According to r2SCAN meta-GGA, a zinc substitutional on copper in Cu₂SnTe₃ (Cm) (site fraction 1/10) has a length of lattice vector a of 7.525 Å, a unit-cell parameter b of 13.03 Å, a lattice parameter c of 4.397 Å, an average of the 4 shortest interatomic distances from the doping site of 2.666 Å and an atomic volume change ΔΩ/Ω0 of 1.507 %. At the r²SCAN+D3(BJ) level, a phosphorus substitutional on sulfur in KN₂O₂SF₅ (P2₁/m) (site fraction 1/4) shows a length of lattice vector a of 5.137 Å, a unit-cell parameter b of 5.401 Å, a lattice parameter c of 10.58 Å, an average of the 6 shortest interatomic distances from the doping site of 1.649 Å and an atomic volume change ΔΩ/Ω0 of 1.199 %. According to r2SCAN meta-GGA, Cu substituting for Co (site 3 of 4) in Ta2MoCo9 (P4/mmm) (1 in 36) has a length of lattice vector a of 3.597 Å, a lattice parameter c of 10.71 Å, an average of the 12 shortest interatomic distances from the doping site of 2.570 Å and an atomic volume change ΔΩ/Ω0 of 0.298 %. According to HSE06 hybrid DFT, Sn₃Ge₄Se₂Te₅ (Cm) has a length of lattice vector a of 7.784 Å, a unit-cell parameter b of 4.233 Å, a lattice parameter c of 24.48 Å and a cell angle beta (conventional cell) of 98.07 deg. According to r2SCAN meta-GGA, Co substituting for Ag in Ag2IrF6 (P-31m) (1 in 6) has a length of lattice vector a of 5.542 Å, a lattice parameter c of 4.539 Å, an average of the 6 shortest interatomic distances from the doping site of 2.079 Å and an atomic volume change ΔΩ/Ω0 of -8.726 %. According to r2SCAN meta-GGA, Na substituting for Cu (site 2 of 2) in Cu2ZnGeTe4 (I-4) (1 in 8) has a length of lattice vector a of 6.111 Å, a lattice parameter c of 11.98 Å, an average of the 4 shortest interatomic distances from the doping site of 2.869 Å and an atomic volume change ΔΩ/Ω0 of 2.801 %. At the r2SCAN meta-GGA level, Y₂AgGe₂ (P4/mbm) shows a length of lattice vector a of 7.133 Å and a lattice parameter c of 4.263 Å. At the DFT (PBEsol) level, a gold substitutional on cobalt in LaCo (P6₃/mmc) (site fraction 1/16) (remark: doubtful) shows a length of lattice vector a of 4.659 Å, a lattice parameter c of 4.677 Å, an average of the 2 shortest interatomic distances from the doping site of 2.479 Å and an atomic volume change ΔΩ/Ω0 of 2.017 %. According to r2SCAN meta-GGA, Ag₉Ga₂Sn₁₆ (I4mm) (middle pair) has a length of lattice vector a of 9.545 Å, a lattice parameter c of 13.67 Å and a minimum distance between the two gallium atoms of 3.956 Å. According to r2SCAN meta-GGA, Sr2CoMoO6 (I4/m) (remark: not the ground state) has a length of lattice vector a of 5.489 Å and a lattice parameter c of 8.113 Å. When Sr2CoMoO6 (I4/m) is measured, a = 5.565, c = 7.948 Å (tetragonal double perovskite, 298 K, neutron powder diffraction). At the r2SCAN meta-GGA level, NbMoN (P3m1) shows a length of lattice vector a of 3.086 Å and a lattice parameter c of 4.716 Å. At the r2SCAN meta-GGA level, a lead substitutional on indium (6-fold site) in In₂Ga₂S₃Te (Pm) (site fraction 1/8) shows a length of lattice vector a of 4.929 Å, a unit-cell parameter b of 3.920 Å, a lattice parameter c of 10.53 Å, an average of the 6 shortest interatomic distances from the doping site of 3.080 Å and an atomic volume change ΔΩ/Ω0 of 0.991 %. According to r2SCAN meta-GGA, Mg₇In₂ (P3̄1m) has a length of lattice vector a of 5.523 Å, a lattice parameter c of 7.745 Å, a density of 3.245 g/cm^3, a mean nearest-neighbour distance of 3.166 Å and a closest atom–atom distance of 3.164 Å. At the HSE06 hybrid DFT level, an atomically thin sheet of Mg₂SeI₂ shows a length of lattice vector a of 4.023 Å and a z_max − z_min of the atomic positions of 6.496 Å. At the r2SCAN meta-GGA level, Ta₆Mo₅Co (Immm) shows a length of lattice vector a of 4.511 Å, a unit-cell parameter b of 6.373 Å and a lattice parameter c of 13.55 Å. At the r2SCAN meta-GGA level, ordered ZrIn₀.₅Al₀.₅ (I4̄m2) shows a length of lattice vector a of 4.168 Å and a lattice parameter c of 9.716 Å.